Computed values

At the SevenNet-0 (machine-learned potential) level, Rh2O3(II)-type ferric oxide (biaxial ε_∥ = -1.5%, (100) plane) shows an energy relative to the unstrained cell of 3.194 meV/atom and a mean in-plane stress, positive in tension of -3.258 GPa.
At the r2SCAN level, monoclinic Fe1 P1 Se1 (space group P21/c) ([001] axis strained uniaxially by -1.5%) shows an energy relative to the unstrained cell of 3.701 meV/atom and a uniaxial stress, positive in tension of -5.426 GPa.